a-SiO₂ (4.1 OH/nm²), reaction O-H* + HfCl4 → O-HfCl3* + HCl at a full inhibitor layer of butanoic acid (bound by nPrCOOH + OH* → C4H7O2* + H2O; 3.4 per nm²), at a gas pressure of 10 Pa, in a 1.45 nm² simulation cell by transition-state theory on r²SCAN+rVV10 (remark: not checked against measurements; from a constrained structure, not a true saddle; one patch of a glass that a learned potential made; the slab has a lower form; with estimated vibrations) => log10(A / s⁻¹) for the reaction from the adsorbed state at 250 °C 13.1, log k (base 10, k in s⁻¹) for the surface reaction from the adsorbed state at 250 °C -5.9
decomposition of adsorbed CHNC to adsorbed HCN and adsorbed atomic carbon on the Mo(111) surface by optB88-vdW//rev-vdW-DF2 (remark: not checked against measurements) => reaction energy E_rxn, non-interacting separate adsorbates -0.55 eV
polar orthorhombic (Pca21) Hf0.5Zr0.5O2 with Al on 6.25% of the cation sites and compensating vacancies on 1.56% of the O sites, (111) film at -1% biaxial strain, one quasi-random Hf15Zr15Al2O63 cell, uniform polarization reversal with oxygen crossing the cation planes, through Pbcm by DFT-PBEsol (remark: the same calculation in r2SCAN+rVV10 missed its lab check; real films switch at far lower fields) => intrinsic coercive field from the maximum slope of the switching path, forward 17.5 MV/cm, backward intrinsic coercive field (maximum-slope estimate from the switching path) 15.1 MV/cm
F_i in amorphous InGaZnO₄ generated with a cooling rate of 270 K/ps, fluoride site in the -1 state, F–cation distances 2.02 Å (Ga) and 2.32 Å (In), E_F at the CB edge, ref. ½F₂ by DD-PBE0 (remark: a learned potential made the glass; not checked against measurements; one site in one model) => charged-state formation energy (q = -1) -3.44 eV
the reaction CO* → C* + O* on Al-terminated Al3Ti(110) by optB88-vdW//rev-vdW-DF2 (remark: not checked against measurements) => reaction energy E_rxn, non-interacting separate adsorbates -1.39 eV
unsupported (100) nanosheet comprising 2 cationic layers of orthorhombic Pca21-Hf₀.₅Zr₀.₅O₂, c-axis polarization, alternating hafnium and zirconium planes, H₂O uptake of 2 per 26 Å² per side by HSE06 on r²SCAN+rVV10 geometries (remark: the same calculation in r2SCAN+rVV10 missed its lab check) => surface formation energy (mean of both faces, relative to the crystal and free H2O at 0 K) 0.01 J/m2
free-standing HfO₂ slab (parent phase: tetragonal P42/nmc, orientation: (110), cation layers: 4), orientation given for a 3.6 × 3.6 × 5.2 Å bulk cell, top and bottom each with 2 × (O exchanged for 2 F) per 26 Å² by r²SCAN+rVV10 (remark: not checked against measurements; the film left that phase as it relaxed, and what it became depends on the search) => layer-averaged cation Bader charge (cation layer 1 from the surface, mean of top and bottom) 2.75 e, layer-averaged cation Bader charge (cation layer 2 from the surface, mean of top and bottom) 2.65 e
wurtzite AlN with Zn on 16.7% of the cation sites and Si on 16.7% of the cation sites, (0001) film at +1% biaxial strain, one quasi-random Al32Zn8Si8N48 cell by r²SCAN+rVV10 (remark: this method missed its lab check) => k_t^2 5.6 %
reaction Ru(hfac)* + O* → Ru* + CF3C(O)2CHC(CF3)O* on Ru(0001), hfac: hexafluoroacetylacetonate by r²SCAN+rVV10//rev-vdW-DF2 (remark: this method puts whole depositions too far uphill) => reaction energy E_rxn, non-interacting separate adsorbates 1.25 eV
amorphous Ga2O3, O atom (bonded to 3 Ga at 1.82 to 1.87 Å), defect-free, quenched sample 2 by LAK on r²SCAN geometries (remark: such values missed their lab check; a learned potential made the glass) => ¹⁷O quadrupole coupling constant (C_Q) 4.96 MHz
bare Cu(111), reaction EtI → C2H4I* + H* (by C-H scission; EtI = iodoethane), 0.88 nm² cell by RPBE//r²SCAN+rVV10 (remark: not checked against measurements) => E(adsorbed products) − E(separated reactants), with the surface annealed 1.22 eV
[Sb(OH)₄]⁻ in aqueous solution, seesaw-shaped, spin multiplicity 1 by B3LYP-D4/C-PCM with no outer waters => O–H bond length for the most positively charged H 0.971 Å, zero-point energy correction 130.6 kJ/mol, CN of Sb 4
CH₃N(CH)CH₂CH(CH₃)O(ads) → CH₃N(C)CH₂CH(CH₃)O(ads) + H(ads) on the Ni(111) surface by optB88-vdW//rev-vdW-DF2 (remark: the same calculation in rev-vdW-DF2 missed its lab check) => reaction barrier measured from the adsorbed reactant 0.13 eV
the gas-phase dissociative ionization e⁻ + SnFBr → SnBr⁺ + F + 2 e⁻ by r²SCAN-D4//ωB97X-D3(BJ) (remark: not checked against measurements) => thermodynamic energy threshold E_thr at 0 K 12.23 eV
diamond cubic Si (space group Fd3̄m), (Al_Si–Coᵢ) defect complex, most stable geometry for each charge state by DFT-HSE06 => defect relaxation volume for q = 0 8.2 Å^3, formation energy sensitivity to equibiaxial tensile strain in the (001) plane for the defect with charge 0, ∂E_form/∂ε -63 meV/%, strain derivative of the defect formation energy for uniaxial stress along [110] (tensile strain positive), charge state 0, minimum over defect orientations -37 meV/%, dE_f/dε for uniaxial stress ∥ [110] (ε > 0 in tension, q = 0, max. over orientations) -22 meV/%
amorphous In-Ga-Zn oxide (In:Ga:Zn = 4:2:3), Zn atom (bonded to 4 O; 2.90 Å from the defect) at interstitial H (charge -1; as a hydroxyl; nearest metals Zn at 2.5 Å, In at 2.5 Å, In at 2.5 Å, In at 2.7 Å and Zn at 2.9 Å) by DFT-r2SCAN (remark: not checked against measurements; a learned potential made the glass; it may ionize in a larger cell; metals trap two of the electrons, and in HSE06 such forms are almost never as stable as charge +1; without the cell's charged background, about 0.2 eV higher per unit of positive charge; with the core hole its sign may differ) => initial-state ΔBE(Zn 1s) vs. the Zn mean in the defect-free film 0.00 eV, Zn 1s binding energy shift without final-state effects, relative to the same atom in the absence of the defect -0.30 eV
the gas-phase reaction Hf(MeCp)(OiPr)3 → Hf(MeCp)(OH)(OiPr)2 + propene by ωB97M(2)//PBE0-D3(BJ) (remark: not checked against measurements) => single-step enthalpy barrier at 298 K 260.6 kJ/mol
Te-doped 3C-SiC (F-43m, 4.5×10²⁰ cm⁻³, 0.926% of Si sites substituted), periodic dopants in the neutral charge state, lattice vectors of the r2SCAN-relaxed undoped host, spin-orbit effects omitted by LAK on r²SCAN geometries (remark: the same calculation in HSE06 missed its lab check) => Fermi level relative to the valence band maximum 2.461 eV, electron optical mass 0.372 m₀, unscreened plasma frequency 1.82 eV
zinc-blende GaSb (space group F-43m), interstitial Zn, in the growth that favours it most, with chemical potentials relative to the elements of 0 eV for Zn by r²SCAN+rVV10 with HSE06 band edges (remark: an unsure finite-size correction; a lower state may be missing; not checked against measurements) => ΔE_f(q = +2) with the Fermi energy at the VBM 1.60 eV, ΔE_f(q = +1) with the Fermi energy at the VBM 1.80 eV, ΔE_f(q = 0) with the Fermi energy at the VBM 1.97 eV, defect formation energy with E_F halfway between the VBM and CBM 1.97 eV
loss of hydrogen to the surface, cyclo[C(CH₂CH₃)(SiH₃)CHCHCHCH]* → cyclo[C(CH₂CH₃)(SiH₂)CHCHCHCH]* + H*, on Ni-terminated δ-Ni₂Si(100) (axes b < a < c) by harmonic transition-state theory on rev-vdW-DF2 (remark: this method missed its lab check on barriers; it probably has a faster way to split) => log₁₀ of the forward rate constant k_f (s⁻¹) at 200 °C 13.0, log₁₀ of the forward rate constant k_f (s⁻¹) at 300 °C 13.1, log₁₀ of the forward rate constant k_f (s⁻¹) at 400 °C 13.1, log10 of the reverse rate constant in s⁻¹ at 300 °C, per site at unit coverages 10.9, log10 of the fraction of gas-phase collisions with the surface that lead to reaction at 300 °C 0.0
clean Rh(111) surface, surface Rh atom (bonded to 9 Rh, and to C of the adsorbate; 0.1 Å above the adsorbate-free surface's top heavy atom; one of 3 alike) beside reacted COS (split into CO (on Rh) and S (on Rh)), coverage = 1.01/nm2 by r²SCAN+rVV10 (remark: other products may be lower) => d_min(Rh–Rh) 2.62 Å, Rh-Rh bond length (max) 2.74 Å, Rh–C(ads) bond length 2.06 Å
fluorine substituting for oxygen in amorphous indium gallium zinc oxide (In:Ga:Zn = 1:3:2), Fermi level at the conduction band edge, reference states ½F₂ and ½O₂, oxygen site with original nearest neighbors Ga (1.82 Å) and Zn (1.99, 2.00, 2.02 Å) by HSE06 (relaxed in HSE06) (remark: a learned potential made the glass; not checked against measurements; one site in one model) => charged-state formation energy (q = +1) -0.57 eV, charged-state formation energy (q = -1) 0.18 eV
individual Mo atom on the (101̄0) surface of Co by RPBE (remark: functionals disagree on its spin) => d_min(adatom–Co) at the lowest-energy adsorption site 2.31 Å, height above the topmost atom of the clean surface at the most stable adsorption site 1.25 Å, net atomic charge from Bader analysis at the most stable site 0.34 e, absolute Hirshfeld spin moment of the adatom at its most stable site 1.04 μ_B
the reaction H2* → 2 H* on Ir(111) precovered with 7.8 F per nm², 1.03 nm² cell by RPBE//rev-vdW-DF2 => reverse reaction barrier with respect to separately adsorbed products 0.22 eV, saddle-point energy with respect to the gaseous reactant -0.37 eV